Calculated properties

Within harmonic transition-state theory on RPBE//rev-vdW-DF2, the surface reaction CCHCHCCHC_ads → CCHCHC_ads + CHC_ads on Rh(111) with an O precoverage of 6.0 × 10¹⁴ atoms/cm² (periodic surface cell of 1.01 square nanometres) is found to have a 200 °C forward rate constant, log10(k/s⁻¹) of -7.1, a 300 °C forward rate constant, log10(k/s⁻¹) of -3.5, a 400 °C forward rate constant, log10(k/s⁻¹) of -1.0 and a common logarithm of the rate constant of the back reaction in s⁻¹ per site, at 300 °C and unit coverages of 5.7.